Task: estimate the WC result for CoGeHfMn in F-43m, #216.
Answer: energy of formation -0.35 eV/atom